Simulation summary

According to rSCAN, alpha-germanium telluride (space group R3m) (+1.5% biaxial strain in the (0001) plane) has a wavenumber of the lowest-lying optical phonon at the Brillouin zone centre (negative if imaginary) of 94.52 cm⁻¹.

At the PET-OMat-S (machine-learned potential) level, Pd3Ag3Sn2 (space group Pmm2) shows a ΔEf of -0.26 eV/atom.

According to revPBE, a sheet of Nb2MoReSeS7 (+1.5% biaxial strain in its plane) has a DOS within ~0.2 eV of EF of 0.267 states/eV per atom.

At the GGA-PBE level, IrPtO4 (space group Pmmm) (-1% biaxial strain in the (001) plane) shows a volume of 11.0 Å^3/atom.

According to PET-OMat-S (machine-learned potential), HfMoTi2O8 (space group P2) has a wavenumber of the lowest-lying optical phonon at the Brillouin zone centre (negative if imaginary) of 112.8 cm⁻¹.

At the HSE06@PBE level, InGaSe2 (space group P-6m2) shows a calculated band gap of 1.06 eV.

At the GGA-PBE level, Sn2GeSi (space group Pmm2) (+1% uniaxial strain along [001]) shows a strain energy Es of 0.540 meV per atom and a σ (uniaxial, tension positive) of 0.611 GPa.

At the PBE0@PBE level, a sheet of SnBiSbTe4 (-1.5% biaxial strain in its plane) shows a calculated band gap of 1.44 eV.

According to PET-OMat-S (machine-learned potential), Ga4PbSi (space group R3m) (-2% uniaxial strain along [0001]) has a volume of 22.3 Å^3/atom.

According to DFT-LDA, Ga2Al2P3As (space group Pm) (+1.2% biaxial strain in the (100) plane) has a harmonic mean of the directional hole effective masses of 0.269 m₀.

According to GFN1-xTB (tight binding), titanium dioxide (space group P3121) (+1% uniaxial strain along [11-20], other dimensions held) has an electron effective mass of 2.01 m₀. Experimentally, unstrained TiO2 (anatase, I41/amd) has an electron mass of 1 m_e (smallest effective mass, slightly oxygen-deficient).

According to GGA-PBEsol, CaMg2PBi (space group P3m1) (+2.4% biaxial strain in the (11-20) plane) has a harmonic mean of the directional hole effective masses of 0.173 m₀, a strain energy Es of 7.325 meV per atom and an average in-plane stress (σxx + σyy)/2 (tensile > 0) of 1.909 GPa.

At the GGA-PBEsol level, A15 V3As (space group Pm-3n) (+1% biaxial strain in the (110) plane) shows a wavenumber of the lowest-lying optical phonon at the Brillouin zone centre (negative if imaginary) of 148.1 cm⁻¹.

At the SCAN level, HfZrTi2O8 (space group P422) (remark: doubtful) shows a harmonic mean of the directional hole effective masses of 2.705 m₀.

According to GGA-PBE, zirconium nitride (space group P63/mmc) (-1.5% biaxial strain in the (0001) plane) (remark: doubtful) has an avg. Fermi velocity vF of 4.787 10⁵ m/s.

According to r²SCAN, titanium orthosilicate (space group F-43m) (at 6 GPa) has an electron effective mass of 3.38 m₀.